[RPBE on r2SCAN geometries] fluorinated rutile SnO2(110), with 4.7 terminal F and 4.7 bridging F per nm², recoil ejection of O from the surface, kick along the outward normal to the O atom, which has 3 O-Sn bonds to the surface and lies 2.02 Å below the highest atom, 1.29 nm² cell at 0 K (remark: not checked against measurements): frozen-atom removal energy (to take neutral O far away with every atom frozen) = 6.19 eV
[PBEsol on r2SCAN geometries] initially bare Mo(100), then modified (added F: 1.3 per nm²), recoil ejection of MoF from the surface, kick along the outward normal to the group MoF as a whole with ligands that it shared with its neighbours, which has 9 Mo-Mo and 1 F-Mo bonds to the surface and whose Mo lies 1.69 Å below the highest atom, 0.79 nm² cell at 0 K (remark: the same calculation in r2SCAN missed its lab check on differences between elements' cohesive energies): frozen-atom removal energy (to take neutral MoF far away with every atom frozen) = 8.87 eV
[RPBE on r2SCAN geometries] F/Cu(111) at a coverage of 6.1 atoms/nm², recoil ejection of Cu from the surface, Cu pushed directly away from the surface along its normal, 9 Cu-Cu and 1 Cu-F bonds holding it, 1.44 Å beneath the uppermost atom, 0.66 nm² cell at 0 K (remark: the same calculation in r2SCAN missed its lab check on differences between elements' cohesive energies): frozen-atom removal energy (to take neutral Cu far away with every atom frozen) = 3.20 eV
[HSE06 on r2SCAN geometries] initially bare amorphous HfO2, then modified (O replaced by 2 F: 2.5 per nm²), recoil ejection of HfF from the surface, kick along the outward normal to the group HfF as a whole, which has 2 Hf-O and 2 Hf-F bonds to the surface and whose Hf lies 1.83 Å below the highest atom, 1.19 nm² cell at 0 K (remark: not checked against measurements; a learned potential made the glass): frozen-atom removal energy (to take neutral HfF far away with every atom frozen) = 19.74 eV
[r²SCAN] hydroxylated monoclinic ZrO2(-111), with 2.3 terminal OH, 2.3 bridging OH and 2.3 H2O per nm², recoil ejection of H2O from the surface, H2O launched as a whole along the outward normal, its O having 1 bond to surface Zr and lying 0.23 Å below the outermost atom, 1.33 nm² surface cell, T = 0 K (remark: not checked against measurements): frozen-atom removal energy (to take neutral H2O far away with every atom frozen) = 1.56 eV
[RPBE on r2SCAN geometries] F/Al(100) at a coverage of 25.1 atoms/nm², recoil ejection of F from the surface, outermost F atom with 2 F-Al bonds to the surface, recoil along the outward surface normal, 1.27 nm² cell, 0 K (remark: the same calculation in r2SCAN missed its lab check on differences between elements' cohesive energies): frozen-atom removal energy (to take neutral F far away with every atom frozen) = 7.31 eV
[HSE06 on r2SCAN geometries] Si(111):H (1 H per top Si) + 2.6 HF/nm², recoil ejection of F from the surface, PKA: outermost F with 1 F–Si bond to the surface, direction: outward normal, cell: 1.15 nm², temperature: 0 K (remark: the same calculation in r2SCAN missed its lab check on differences between elements' cohesive energies): frozen-atom removal energy (to take neutral F far away with every atom frozen) = 6.62 eV
[PBEsol on r2SCAN geometries] β-phase Si3N4(0001) with Cl at 6.0 per nm² and NH at 6.0 per nm², recoil ejection of N from the surface, N bonded to 3 Si atoms of the slab and 1.73 Å lower than the highest atom, initial velocity along the outward normal, 1.50 nm² supercell, T = 0 K (remark: not checked against measurements): frozen-atom removal energy (to take neutral N far away with every atom frozen) = 11.16 eV
[r²SCAN] bixbyite In2O3(111) fluorinated with 3.4 bridging F per nm², recoil ejection of F from the surface, F on top of the slab, bound to the surface by 2 F-In bonds, kicked 25° off the outward normal along a random unobstructed azimuth, 1.78 nm² lateral cell, 0 K (remark: not checked against measurements): frozen-atom removal energy (to take neutral F far away with every atom frozen) = 5.19 eV
[r²SCAN] bare TiN(100) + 8.4 O/nm², recoil ejection of O from the surface, outermost O atom with 2 O-Ti bonds to the surface, recoil along the outward surface normal, 0.71 nm² cell, 0 K (remark: not checked against measurements): frozen-atom removal energy (to take neutral O far away with every atom frozen) = 8.74 eV
[r²SCAN] monolayer MoS2 with 2.9 F per nm² added, recoil ejection of MoF3S from the surface, MoF3S launched as a whole along the outward normal, its Mo having 1 bond to surface S and lying 1.57 Å below the outermost atom, 1.40 nm² surface cell, T = 0 K (remark: not checked against measurements): frozen-atom removal energy (to take neutral MoF3S far away with every atom frozen) = 2.02 eV
[HSE06 on r2SCAN geometries] bare α-MoO3 (010) slab, recoil ejection of O from the surface, O bonded to 2 Mo atoms of the slab and 1.95 Å lower than the highest atom, initial velocity along the outward normal, 1.29 nm² supercell, T = 0 K (remark: not checked against measurements): frozen-atom removal energy (to take neutral O far away with every atom frozen) = 6.65 eV
[HSE06 on r2SCAN geometries] GaN(0001), with H on three in four of the top Ga atoms, recoil ejection of H from the surface, PKA: outermost H with 1 H–Ga bond to the surface, direction: outward normal, cell: 1.05 nm², temperature: 0 K (remark: not checked against measurements): frozen-atom removal energy (to take neutral H far away with every atom frozen) = 3.50 eV
[RPBE on r2SCAN geometries] fluorinated α-phase Al2O3(1-102), 8.2 terminal and 8.2 bridging fluorine atoms per square nanometre, recoil ejection of O from the surface, O bonded to 4 Al atoms of the slab and 2.41 Å lower than the highest atom, initial velocity along the outward normal, 1.22 nm² supercell, T = 0 K (remark: not checked against measurements): frozen-atom removal energy (to take neutral O far away with every atom frozen) = 9.41 eV
[r2SCAN+rVV10 on r2SCAN geometries] clean In0.5Ga0.5As(110) surface, recoil ejection of As from the surface, outward kick perpendicular to the surface on the As atom (2 As-Ga plus 1 As-In surface bonds, 0.18 Å below the top atom), 1.46 nm² supercell at 0 K (remark: not checked against measurements): frozen-atom removal energy (to take neutral As far away with every atom frozen) = 5.68 eV
[RPBE on r2SCAN geometries] (2×1)-reconstructed germanium (100) surface with one hydrogen atom bonded to each dimer atom, recoil ejection of H from the surface, kicked atom H, the highest in the slab, with 1 H-Ge bond to the surface, launched at 50° to the outward surface normal, azimuth random among open directions, cell area 1.28 nm², 0 K (remark: the same calculation in r2SCAN missed its lab check on differences between elements' cohesive energies): frozen-atom removal energy (to take neutral H far away with every atom frozen) = 2.95 eV
[r²SCAN] AlN(10-10) with one F on each top Al and one H on each top N, recoil ejection of Al from the surface, Al bonded to 4 N atoms of the slab and 2.45 Å lower than the highest atom, initial velocity along the outward normal, 0.93 nm² supercell, T = 0 K (remark: not checked against measurements): frozen-atom removal energy (to take neutral Al far away with every atom frozen) = 13.99 eV
[PBEsol on r2SCAN geometries] α-cristobalite SiO2(101) with 4.9 Si-CH3 per nm², recoil ejection of Si(CH3) from the surface, entire Si(CH3) fragment knocked perpendicularly away from the surface, initially held by 3 Si–O bonds with its Si atom 2.42 Å lower than the highest atom, lateral cell area 1.63 nm², 0 K (remark: not checked against measurements): frozen-atom removal energy (to take neutral Si(CH3) far away with every atom frozen) = 16.39 eV
[PBEsol on r2SCAN geometries] Si0.5Ge0.5(100)-p(2×2) (clean, buckled dimers), recoil ejection of Si from the surface, kick along the outward normal to the Si atom, which has 3 Si-Ge and 1 Si-Si bonds to the surface and lies 1.55 Å below the highest atom, 1.22 nm² cell at 0 K (remark: not checked against measurements): frozen-atom removal energy (to take neutral Si far away with every atom frozen) = 7.53 eV
[HSE06 on r2SCAN geometries] diamond(111), with one H on each top C atom, recoil ejection of C from the surface, kick along the outward normal to the C atom, which has 4 C-C bonds to the surface and lies 1.59 Å below the highest atom, 0.88 nm² cell at 0 K (remark: the same calculation in r2SCAN missed its lab check on differences between elements' cohesive energies): frozen-atom removal energy (to take neutral C far away with every atom frozen) = 16.01 eV